Calculated properties

crystal & case & functional & Ni–N(ring) bond length [Å] & Ni–OH2 bond length [Å] \\
\hline
[Ni(C$_{3}$H$_{4}$N$_{2}$)$_{3}$(H$_{2}$O)$_{3}$]2+ (solvent: water) & octahedral, triplet, ligand bound by 3 ring N, protonated at ring N ×3; ligand, in any protonation state: imidazole & B3LYP-D4/C-PCM with no outer waters & 2.062 & 2.165 \\